First-principles data

rev-vdW-DF2 gives MnCl2 [C2/m] (-1% biaxial strain in the (001) plane) a first-shell Cl bond distance (max.) of 2.521 Å and a (001) out-of-plane strain of 0.773 %. r²SCAN predicts that K2SnGeCl6 [Pm] (+1.5% biaxial strain in the (100) plane) has a first-shell Cl bond distance (max.) of 2.563 Å.